DFT results

Crystal & Symmetry & Case & Theory & Remark & Result \\
\hline
interfacial N dangling bond backed by two Si and one Ga, with F added, in Si$_{3}$N$_{4}$ on the polar faces of Al$_{0.25}$Ga$_{0.75}$N & - & 1.3 Å inside a-Si$_{3}$N$_{4}$, from interface 1, the metal face (0001) of Al$_{0.25}$Ga$_{0.75}$N against Si$_{3}$N$_{4}$ & HISS & one site in one model; shallow levels aren't counted; a lower structure may be missing; the passivant also bonds to other atoms; the passivant doesn't stay bonded at the defect; the defect moves or rebonds away from this site & stable defect charge at E$_{F}$ − E$_{V}$ = 0, with E$_{V}$ that of Al$_{0.25}$Ga$_{0.75}$N 0.00 e; q (E$_{F}$ at Al$_{0.25}$Ga$_{0.75}$N CBM) -2 e \\
aqueous [Hf(C9H6NO)(OH)5]²⁻ & - & pentagonal bipyramidal, singlet, ligand bound by 1 phenolic O and 1 ring N; ligand, in any protonation state: 8-hydroxyquinolinate & B3LYP-D4/C-PCM with 12 explicit outer waters & - & average Hf–O_phenol distance 2.217 Å; mean hafnium–ring nitrogen bond length 2.490 Å; average Hf–O distance to the hydroxo ligands 2.141 Å; number of solute–H···OH₂ hydrogen bonds to the outer waters 1; no. of H-bonds accepted from outer H₂O 11 \\
dissociation of adsorbed Ni(CH$_{2}$CHCH$_{2}$)$_{2}$ into adsorbed Ni(CH$_{2}$CHCH$_{2}$) and CH$_{2}$CHCH$_{2}$ on the Ni/Si-terminated NiSi(111) surface bearing 2.6 N(CH$_{3}$)$_{2}$ per nm² & - & simulation cell of 1.16 nm² in the surface plane & optB88-vdW//rev-vdW-DF2 & the same calculation in rev-vdW-DF2 missed its lab check on clean surfaces' barriers; the layer rearranges into a higher form than its reference, and a lower one may exist; no saddle was found on the path; it binds differently on the clean surface & E$_{max}$(covered) − E$_{max}$(clean) along the proposed path, each referenced to the gas 1.30 eV \\
α-In$_{2}$Se$_{3}$-type monolayer GaInSe$_{3}$ (Se-Ga-Se-In-Se, bottom to top) & - & relaxed starting from the polar arrangement, bottom metal 4-fold, top metal 6-fold coordinated & HSE06 on r2SCAN+rVV10 geometries & not checked against measurements & computed VBM–CBM gap 1.21 eV \\
ordered Hf$_{0.5}$Zr$_{0.5}$O$_{2}$ & Pc, #7 & pair made of a missing oxygen atom and hafnium-site scandium, 2Hf+1Zr-coordinated O site (mean 2.11 Å), net spin polarization 1 μB in the 0 charge state and 0 μB in the -1 charge state, -1 state taken in its metastable configuration & r2SCAN + one-dimensional multiphonon theory with HSE06 coupling & depends on where the coupling is taken; such values missed their lab check badly, and real capture can be far faster & direct multiphonon-emission cross section for conduction-band electron capture at 300 K, q = 0 2e-14 cm² \\
cubic ZnS & - & sulfur-site chlorine & r2SCAN with HSE06 band edges & a charge may not be stable; a further charge may be stable; this method missed its lab check & most positive stable charge 1 e; lower limit of the stable charge states -1 e \\
wurtzite AlN alloyed with Be and Ti at 4.17% and 4.17% of the cation sites, respectively & - & 0 GPa, Al$_{44}$Be$_{2}$Ti$_{2}$N$_{48}$ quasirandom supercell, single configuration & r2SCAN+rVV10 & - & average Born effective charge of Al perpendicular to the c axis 2.56 e; average Born effective charge of Al along the c axis 2.72 e; average Born effective charge of Be perpendicular to the c axis 1.82 e; average Born effective charge of Be along the c axis 1.89 e; average Born effective charge of Ti perpendicular to the c axis 3.15 e; average Born effective charge of Ti along the c axis 3.71 e \\
4H-SiC & P6$_{3}$mc, #186 & pair made of silicon-site magnesium and carbon-site chlorine, 4H polytype, charge 0, spin 1/2, on the hexagonal site of C and the quasi-cubic site of Si, about C1 symmetry, nucleus: Si with 4 C at 1.88 to 1.89 Å and 1 Si at 2.61 Å, 2.61 Å from the atom with the most spin & r2SCAN on HSE06 geometries & the isotropic part lacks core polarization & ²⁹Si isotropic hyperfine coupling constant -26.9 MHz; axial component b of the ²⁹Si hyperfine tensor (A∥ = a + 2b) -1.30 MHz \\
wurtzite AlN & P63mc & Mg on Al's site next to a vacancy of Al, charge -1, spin 3/2, about Cs symmetry, nucleus: Al with 4 N at 1.83 to 1.90 Å, 1.83 Å from the atom with the most spin, mean of 2 alike & hybrid DFT (HSE06) & - & quadrupole coupling constant C$_{Q}$(²⁷Al) -4.35 MHz; quadrupolar asymmetry parameter η$_{Q}$ 0.08; spin-up minus spin-down electron count in the atom's Voronoi cell 0.004 electrons; spin-up minus spin-down s occupation in the atom's PAW sphere -0.003 electrons; spin-up minus spin-down p occupation in the atom's PAW sphere -0.004 electrons; atomic d spin population ρ$_{d}$ (PAW sphere) 0.006 electrons \\
amorphous SiO$_{2}$ with a surface OH density of 4.1 nm⁻² & - & C atom (in C2H7O2Si; bonded to 3 H and O) of the adsorbed product of the step O-SiMe(OMe)2* + H2O → O-SiMe(OH)(OMe)* + MeOH (earlier: SiMe(OMe)3 binds at O-H and loses OMe as MeOH), surface concentration Γ = 0.69 nm⁻² & PBEsol ΔSCF on r2SCAN+rVV10 geometries & not checked against measurements; one small patch, and a learned potential made the glass; the surface is metastable, as it has a lower form; the product may have lower forms & core-level C 1s binding-energy shift (relative to C bonded to 3 H and O in gaseous SiMe(OMe)3) -0.01 eV \\
heavily doped ZnTe (F-43m) with 1.56% substitution of Te by Sb ([Sb] = 2.8×10²⁰ cm⁻³) & - & periodically repeated neutral impurity, at the pure host's r2SCAN+rVV10 lattice constants, SOC not included & DFT (r2SCAN) & not checked against measurements & E$_{V}$(doped) − E$_{V}$(undoped) with the host cores aligned 0.111 eV; retained spectral weight at the valence band maximum (VBM) 80 %; Sb contribution to the valence band maximum 11 %; CBM shift upon doping, with host-core alignment 0.029 eV; band-unfolding weight of the CBM state 99 %; Sb contribution to the conduction band minimum 0.5 % \\
MoHCl$_{3}$ + H$_{2}$ → MoH$_{2}$Cl$_{2}$ + HCl (gas-phase protonolysis) & - & - & ωB97X-D3(BJ) & - & first reactant's reacting Mo–Cl bond length 2.22 Å; Mo-Cl Mayer BO (reacting bond, reactant 1) 1.10; Hirshfeld stockholder charge of the first reactant's molybdenum atom 0.57 e; bond length r(H–H) for the reacting bond of reactant 2 0.76 Å; MBO of the reacting H–H bond in reactant 2 1.00 \\